When an unsupported (111) film with a thickness of 1.13 nm, made of Pt (No. 225) (5-atomic-layer slab, ordered O adsorption on the top side at a coverage of 7.5 × 10¹⁴ atoms/cm²) is calculated with RPBE on rescaled PBEsol geometries (remark: this method missed its lab check on elements' work functions), the work function (mean of the top and bottom faces) is 5.72 eV.
When an unsupported (101̄0) film with a thickness of 1.17 nm, made of Ru (No. 194) (10-layer slab, Ru-terminated on both sides with an as-cut outer interlayer spacing of 0.78 Å, ordered Cl adlayer on the top surface at 8.7 atoms/nm²) is calculated with RPBE on rescaled r²SCAN geometries (remark: this method missed its lab check on elements' work functions), the work function (mean of the top and bottom faces) is 4.84 eV.
When an unsupported (110) film with a thickness of 1.01 nm, made of Nb₃Al (No. 223) (atomic layers: 11, termination: Nb on Al (both surfaces), as-cut outer layer spacing: 0.92 Å) is calculated with r2SCAN (remark: this method missed its lab check on elements' work functions; magnetic here, unlike the bulk, perhaps spuriously), the work function is 3.50 eV.
When adsorbed layer of N atoms on Al/Ru-terminated RuAl(110) (A = 1.01 nm²) is calculated with rev-vdW-DF2 (remark: lies above a mixture of thinner and denser layers in rev-vdW-DF2), the work function (8.9 per nm²) is 5.58 eV, the mean Bader charge per adsorbate (8.9 per nm²) is -1.34 e, the work function (9.9 per nm²) is 5.57 eV and the mean Bader charge per adsorbate (9.9 per nm²) is -1.36 e.
We ran rev-vdW-DF2 on SiH on Ir(100) (A = 1.19 nm²) and found that its work function (0.8 per nm²) is 5.66 eV, its mean Bader charge per adsorbate (0.8 per nm²) is 0.85 e, its work function (2.5 per nm²) is 5.39 eV, its mean Bader charge per adsorbate (2.5 per nm²) is 0.86 e, its work function (5.0 per nm²) is 5.07 eV and its mean Bader charge per adsorbate (5.0 per nm²) is 0.88 e.
When the (2×1) O/W(110) surface (1/2 ML O in 3-fold hollows) with an additional 14.2 adsorbed F per nm² (cell area 1.13 nm²) is calculated with rev-vdW-DF2//r²SCAN+rVV10 (remark: a rebuilt layer, which a real surface needn't reach; r2SCAN+rVV10 missed its lab check on level shifts), the work function is 6.39 eV and the change in work function from the unmodified surface is 1.13 eV.
When an unsupported Ø 0.77 nm nanowire with [010] axial orientation, made of Cu₃Al (No. 59) (20 atoms per axial period (Al₅Cu₁₅), setting with b longer than a) is calculated with r2SCAN (remark: this method missed its lab check on elements' work functions), the work function is 4.45 eV.
When an unsupported (111) film with a thickness of 2.92 nm, made of TaN (No. 225) (23-atomic-layer slab with two Ta-terminated surfaces) is calculated with RPBE on rescaled r²SCAN geometries (remark: this method missed its lab check on elements' work functions), the work function is 4.79 eV.